Task: estimate the HSE06 result for a carbon dopant on a nitrogen site complexed with a carbon dopant on a nitrogen site in wurtzite AlN (charge +3, spin 1/2, about Cs symmetry, nucleus: N with 5 Al at 1.87 to 2.19 Å, 4.34 Å from the atom with the most spin).
Answer: a_iso(¹⁴N) 3.41 MHz, nitrogen-14 anisotropic hyperfine parameter (A∥ − a)/2 0.84 MHz, ¹⁴N NQCC 1.09 MHz, EFG asymmetry parameter η 0.43, spin density integrated over the atom's Voronoi cell 0.016 electrons and integrated s spin density inside the atomic PAW sphere 0.001 electrons

Q: What does PBEsol on HSE06 geometries give for an indium dopant on a gallium site complexed with a beryllium dopant on a gallium site in wurtzite GaN in P6₃mc, hexagonal (charge 0, spin 1/2, about C1 symmetry, nucleus: N with 4 Ga at 1.95 to 1.96 Å, 2.98 Å from the atom with the most spin)?
A: The a_iso(¹⁴N) is 2.87 MHz, the nitrogen-14 anisotropic hyperfine parameter (A∥ − a)/2 is 2.82 MHz, the ¹⁴N NQCC is 0.28 MHz and the spin density integrated over the atom's Voronoi cell is 0.053 electrons.

Q: What does r2SCAN on HSE06 geometries give for Be on B's site next to C on B's site in h-BN in P63/mmc (at the measured lattice, charge -1, spin 1/2, about Cs symmetry, nucleus: N with 1 C at 1.42 Å and 2 B at 1.44 to 1.48 Å, 1.42 Å from the atom with the most spin) (remark: in a test radical the isotropic part was over 25% off the all-electron value)?
A: The a_iso(¹⁴N) is -6.63 MHz and the nitrogen-14 anisotropic hyperfine parameter (A∥ − a)/2 is 0.52 MHz.

Task: estimate the PBEsol on HSE06 geometries result for a phosphorus dopant on a silicon site complexed with a fluorine dopant on an oxygen site in Si₂N₂O in Cmc2₁, orthorhombic (charge +1, spin 1/2, about C1 symmetry, nucleus: N with 1 P at 1.64 Å and 2 Si at 1.76 to 1.78 Å, 1.64 Å from the atom with the most spin).
Answer: a_iso(¹⁴N) 13.5 MHz, nitrogen-14 anisotropic hyperfine parameter (A∥ − a)/2 7.40 MHz, ¹⁴N NQCC -2.41 MHz and spin density integrated over the atom's Voronoi cell 0.135 electrons